{"formula": "Ni2Mn3O8", "sg": "C2/m", "case": "(31-1) surface, ending in O over MnO2, from the bulk band edges", "xc": "HSE06", "electron affinity [eV]": 4.67}
{"formula": "Pr2Co2I", "sg": "P63/mmc", "xc": "r2SCAN+rVV10", "remark": "4f levels left out", "calculated band gap [eV]": 0.00}
{"formula": "zinc gallium aluminum selenide (Zn3GaAlSe6)", "sg": "R3, rhombohedral", "case": "(11-20) face, terminated by Se (out of Zn2Se3) over Zn and, on the other side, terminated by Zn2Se2 (out of Zn2Se3) over GaAlSe3", "xc": "r2SCAN", "mean surface energy [J/m²]": 0.48, "filled surface states above valence top [eV]": 0.18, "mean tensile surface stress averaged over directions [N/m]": 0.1}
{"formula": "Y2O3", "sg": "Ia-3", "case": "Ca migration by the interstitial mechanism, bixbyite, charge +2", "xc": "r2SCAN", "migration barrier (in all three dimensions) [eV]": 1.67}